DFT results

compound & space group & method & remark & shear modulus (Hill average) [GPa] & Young's modulus (Hill average) [GPa] & Poisson's ratio (Hill average) & longitudinal speed of sound in a polycrystal [km/s] & transverse speed of sound in a polycrystal [km/s] & elastic Debye temperature [K] \\
\hline
monoclinic MnPb$_3$Se$_2$Te$_2$ & Pm & SevenNet-0 (machine-learned potential) & not the ground state & 14.85 & 38.86 & 0.308 & 2.745 & 1.445 & 151.8 \\